Crystal & Space group & Theory & Result \\
\hline
TaMoGaC & P-6m2 & r2SCAN meta-GGA & quadrupole coupling size (Mo) 0.186 MHz; highest NQR line (Mo) 0.056 MHz; field gradient Vzz (C) 0.06 ×10²¹ V/m²; field gradient's asymmetry (C) 0.00 \\
KBaScF6 & P-31c & r2SCAN meta-GGA & quadrupole coupling size (Ba) 31.2 MHz; highest NQR line (Ba) 15.6 MHz; field gradient Vzz (Sc) 0.70 ×10²¹ V/m²; field gradient's asymmetry (Sc) 0.00; quadrupole coupling size (Sc) 3.72 MHz; highest NQR line (Sc) 0.797 MHz \\
PdCuZn2 & P4/mmm & r2SCAN meta-GGA & quadrupole coupling size (Cu) 16.5 MHz; highest NQR line (Cu) 8.24 MHz; field gradient Vzz (Zn) 2.30 ×10²¹ V/m²; field gradient's asymmetry (Zn) 0.40; quadrupole coupling size (Zn) 6.79 MHz; highest NQR line (Zn) 1.98 MHz \\
BaAl4As2O12 & I4/m & r2SCAN meta-GGA & quadrupole coupling size (Al) 1.90 MHz; highest NQR line (Al) 0.510 MHz; field gradient Vzz (As) 1.07 ×10²¹ V/m²; field gradient's asymmetry (As) 0.78; quadrupole coupling size (As) 8.06 MHz; highest NQR line (As) 4.42 MHz \\
MnAl2Se3S & P1 & r2SCAN meta-GGA & quadrupole coupling size (S) 12.0 MHz; highest NQR line (S) 6.36 MHz \\
MoPd2Pt & I4/mmm & r2SCAN meta-GGA & quadrupole coupling size (Pd) 15.2 MHz; highest NQR line (Pd) 4.57 MHz \\
LaNi & Pnma & r2SCAN meta-GGA & quadrupole coupling size (Ni) 19.7 MHz; highest NQR line (Ni) 9.93 MHz \\
KLiCN2 & P2/c & r2SCAN meta-GGA & quadrupole coupling size (Li) 0.214 MHz; highest NQR line (Li) 0.118 MHz; field gradient Vzz (C) -3.96 ×10²¹ V/m²; field gradient's asymmetry (C) 0.08; field gradient Vzz (N) 1.69 ×10²¹ V/m²; field gradient's asymmetry (N) 0.13 \\